Simulation summary

Crystal & System & Functional & Remark & Infrared intensity (per cell, field normal to the surface) [km/mol] \\
\hline
hydroxylated monoclinic HfO2(-111), with 2.3 terminal OH and 2.3 bridging OH per nm² & band of the torsion of OH bonded to Hf (mixed with the motion of the slab's own bonds; one mode per cell) at the reacting site before the step O-H* + SiH3(NSi2H6) → O-SiH3* + disilazane, 1.3 nm² cell & rev-vdW-DF2 & not checked against measurements; less sure, as it couples to atoms that were held & 17 \\
clean, 2×1-reconstructed (001) face of silicon & band of the Sn-H stretch of SnH bonded to three Si (one mode per cell) at the reacting site after the step AsH3(g) → AsH2* + H* (at the two atoms of one dimer (bare Si and bare Sn)), in-plane cell area of 2.4 nm² & r2SCAN+rVV10 & not checked against measurements; the product may have lower forms & 33 \\
clean, 2×1-reconstructed (001) face of germanium & band of the twist of BH2 bonded to two Ge (one mode per cell) at the reacting site after the step BH3(g) → BH2* + H* (at the two atoms of one dimer (bare Ge and bare Ge)), in-plane cell area of 2.6 nm² & DFT (PBEsol) & not checked against measurements; other bonds also changed, which the equation doesn't show; the product may have lower forms & 0.0 \\
OH-terminated α-cristobalite SiO$_2$(101) with 4.9 single Si-OH groups per nm² & band of the Al-C stretch of CH3 bonded to Al (mixed with the antisymmetric Al-O stretch of O bonded to two Al and C; one mode per cell) at the reacting site after the step O-SiMe3* + [AlMe2(OiPr)]2 → O-Al2Me3(OiPr)2* + SiMe4 (earlier: SiMe3(NMe2) binds at O-H and loses NMe2 as HNMe2), in-plane cell area of 1.6 nm² & DFT (PBEsol) & not checked against measurements; the product may have lower forms; less sure, as it couples to atoms that were held & 1.5 \\